Au1 Hf23 N12 [Pmm2] / DFT (r2SCAN) / formation energy -1.25 eV per atom